DFT results

Cu4SnSiS6 (Cm), -2.4% biaxial strain in the (001) plane; PET-OMat-S (machine-learned potential); E(ε) − E(0) 9.050 meV atom⁻¹; mean in-plane stress σ_∥ (positive = tensile) -3.313 GPa
B4 MgSe, under biaxial strain of -0.75% in the (11-20) plane; BEEF-vdW; E(ε) − E(0) 0.680 meV atom⁻¹; mean in-plane stress σ_∥ (positive = tensile) -0.511 GPa
CaAuAs (P-6m2, hexagonal), under uniaxial strain of +4.5% in the [1-100] direction, other dimensions fixed; PET-MAD-S 1.6 (machine-learned potential); E(ε) − E(0) 16.46 meV atom⁻¹; uniaxial tensile stress (negative in compression) 5.102 GPa
Zn6TiO8 (Fm-3m, cubic), uniaxially strained by -0.75% along [111]; PET-OMat-S (machine-learned potential); E(ε) − E(0) 0.343 meV atom⁻¹; uniaxial tensile stress (negative in compression) -1.313 GPa
D022 TaAl3 (I4/mmm), +1.5% shear strain between [100] and [001]; PET-OMAD-S (machine-learned potential); E(ε) − E(0) 0.937 meV atom⁻¹; shear stress τ 1.294 GPa
BaPt2As (I-42d), -2% uniaxial strain along [110]; OFR2; E(ε) − E(0) 1.215 meV atom⁻¹; uniaxial tensile stress (negative in compression) -0.669 GPa
Li2InAlSeS3 (P1), -1.6% biaxial strain in the (001) plane; r²SCAN; E(ε) − E(0) 1.536 meV atom⁻¹; mean in-plane stress σ_∥ (positive = tensile) -0.714 GPa
Mg5ZnTe6 (P-31m), +2% uniaxial strain along [0001], other dimensions held; r2SCAN+rVV10; E(ε) − E(0) 3.217 meV atom⁻¹; uniaxial tensile stress (negative in compression) 1.991 GPa
ordered AlAs0.5Sb0.5 (P3m1, trigonal), under biaxial strain of +0.5% in the (0001) plane; MACE-MPA-0 (machine-learned potential); E(ε) − E(0) 0.481 meV atom⁻¹; mean in-plane stress σ_∥ (positive = tensile) 0.573 GPa
Na3MnH6 (R-3, rhombohedral), under biaxial strain of -1.2% in the (11-20) plane; CHGNet 0.3.0 (machine-learned potential); E(ε) − E(0) -0.158 meV atom⁻¹; mean in-plane stress σ_∥ (positive = tensile) -0.703 GPa
2H-WSe2 (P63/mmc, hexagonal), [11-20], [1-100] shear strain component = +3.6%; r2SCAN+D3(BJ); E(ε) − E(0) 6.721 meV atom⁻¹; shear stress τ 2.909 GPa
RbNa2H3 (Immm), +1.5% uniaxial strain along [001], other dimensions held; DFT-LDA; E(ε) − E(0) 0.107 meV atom⁻¹; uniaxial tensile stress (negative in compression) 0.606 GPa